{"compound": "TiF₄/purge/SiH₂I₂/purge sequence for thermal ALD of TiSi₂ on Si-terminated C49-TiSi₂(021) (cell with a < c < b)", "system": "doses: 10 Pa for 2 s then 100 Pa for 10 s, with 5 s purges", "method": "a mean-field microkinetic model on r2SCAN+rVV10//rev-vdW-DF2 (worse than guessing on published processes)", "remark": "this model missed its lab check; some by-products' volatility is assumed; a dose's limit may be the assumed depth at some temperatures; near this end, the outcome rests on a by-product's vapour pressure, which is very unsure", "ALD window start temperature (temperature scan 50 to 400 °C) [°C]": 400, "ALD window upper limit (scan range 50–400 °C) [°C]": 400}
{"compound": "SiH₃N(CH₃)₂* → SiH₂N(CH₃)₂* + H* on NiSi₂(111), Si-terminated, 7.8 CO nm⁻² precoverage", "system": "1.15 nm² cell", "method": "harmonic transition-state theory on r2SCAN+rVV10//rev-vdW-DF2", "remark": "the same calculation in rev-vdW-DF2 missed its lab check on clean surfaces' barriers; the layer has a lower arrangement that the search missed; the layer is metastable; any barrier to entering the layer is left out; may be too fast, as any rise to the separated fragments isn't counted", "decadic logarithm of the reactive sticking coefficient at 300 °C in the absence of blocking by the layer": -6.5}
{"compound": "one N2 molecule on free-standing monolayer h-BN with a divacancy", "method": "r2SCAN+rVV10", "remark": "r2SCAN+rVV10 missed its lab check on the few such cases measured; bonds of the sheet break open; one such state, which may not be the lowest", "ΔE_chem vs free gas [eV]": -5.34}
{"compound": "amorphous InGaZnO_x (In/Ga/Zn molar ratio 3/1/1)", "system": "In atom (neighbours O at 2.10, 2.11, 2.20 and 2.21 Å; H at 1.82 Å; nearest metal In at 3.24 Å; 1.82 Å from the defect) at an O vacancy with one H 3.9 Å away (charge +1; as H on metal; the missing O was bonded to 1 In and 3 Zn; the metals nearest to the vacant site are Zn at 2.0 Å, Zn at 2.1 Å, Zn at 2.4 Å, In at 2.5 Å and In at 3.0 Å)", "method": "HSE06 on r2SCAN geometries", "remark": "such values missed their lab check, which had only other elements; a learned potential made the glass", "¹¹⁵In NQCC (C_Q) [MHz]": -124, "quadrupolar asymmetry parameter ηQ": 0.67}
{"compound": "non-crystalline HfO₂ carrying 6.7 fluorine atoms per nm² of surface", "system": "O atom (bonded to C) of intact adsorbed CO2, coverage 0.84 per nm²", "method": "r2SCAN on r2SCAN+rVV10 geometries", "remark": "one small patch, and a learned potential made the glass; the surface is metastable, as it has a lower form; a bond of the surface opens", "ground-state Bader charge of O [e]": -1.07}
{"compound": "dissociation of adsorbed CH₃C into CH₂C* and H* on Al-terminated Ni₂Al₃(10-11)", "method": "optB88-vdW//rev-vdW-DF2", "remark": "the same calculation in rev-vdW-DF2 missed its lab check", "activation energy (Ea) relative to the adsorbed reactant state [eV]": 1.27}
{"compound": "gas-phase oxidative addition Mo(EtCp)2 + SiH4 → MoH(EtCp)2(SiH3)", "method": "PW6B95-D3(BJ)//ωB97X-D3(BJ)", "remark": "the same calculation in ωB97M-V missed its lab check on transition metals' reaction enthalpies", "ΔrH(298 K) [kJ mol⁻¹]": -151.8}
{"compound": "amorphous GaF₃ (a-GaF₃)", "system": "ligand transfer F* + SiCl2(CH3)2 → Cl* + SiFCl(CH3)2, which hands Cl to a top Ga atom (originally bonded to 5 F), 1.39 nm² cell", "method": "HSE06-D3(BJ)//r2SCAN+rVV10", "remark": "r2SCAN+rVV10 missed its lab check on barriers; a more strongly bound state lies off this path; one site of one small amorphous model", "overall barrier including desorption (largest rise from any state to a later one) [eV]": 0.36}
{"compound": "rutile TiO₂", "space_group": "P4₂/mnm, #136", "system": "V_{O}-Mg_{Ti} associate, charge +1, spin 1/2, about C1 symmetry, nucleus: Ti with 5 O at 1.75 to 1.99 Å, 1.99 Å from the atom with the most spin", "method": "PBEsol on HSE06 geometries", "remark": "this charge is never the stable one", "⁴⁷Ti isotropic hyperfine coupling constant [MHz]": 3.05, "A_dip(⁴⁷Ti) (A∥ = A_iso + 2A_dip) [MHz]": -0.08, "CQ(⁴⁷Ti) [MHz]": 51.8, "integrated spin magnetization in the atom's Voronoi volume [electrons]": -0.025}
{"compound": "diamond-cubic Ge", "system": "In_{Ge}-Ga_{Ge} associate, net spin 1 μB at charge -1 and 0 μB at charge -2", "method": "DD-r2SCAN + one-dimensional multiphonon theory with HSE06 coupling", "remark": "the pair isn't bound at some charges; such values missed their lab check badly, and real capture can be far faster", "direct multiphonon-emission cross section for conduction-band electron capture at 300 K, q = -1 [cm²]": 1.5e-17}
{"compound": "gas-phase protolysis W((CH3)3CN)2(N(CH3)2)2 + HI → W((CH3)3CN)2(N(CH3)2)I + HN(CH3)2", "method": "collision theory for hard spheres 5 Å across", "remark": "not checked against measurements; no saddle was found, and the real rate may be far lower", "log10 of the upper-bound bimolecular rate constant in cm³/(molecule·s) at 100 °C (high-pressure limit)": -9.7, "log10 of the upper-bound bimolecular rate constant in cm³/(molecule·s) at 200 °C (high-pressure limit)": -9.6, "log10 of the upper-bound bimolecular rate constant in cm³/(molecule·s) at 300 °C (high-pressure limit)": -9.6, "log10 of the upper-bound bimolecular rate constant in cm³/(molecule·s) at 400 °C (high-pressure limit)": -9.5}
{"compound": "bare hexagonal La₂O₃(0001)", "system": "ordered monolayer of the sulfonic acid C18H38O3S (R-SO3H → RSO3* + H*, R = octadecyl, H* on a surface anion)", "method": "BEEF-vdW on rev-vdW-DF2 geometries", "remark": "not checked against measurements; a small difference, which magnifies errors; at one density or more, includes a rearrangement of the surface", "ΔE per added molecule (2.99 → 3.74 molecules/nm², ΔE < 0 favorable) [eV]": -3.7, "ΔE per added molecule (3.74 → 4.99 molecules/nm², ΔE < 0 favorable) [eV]": 3.6}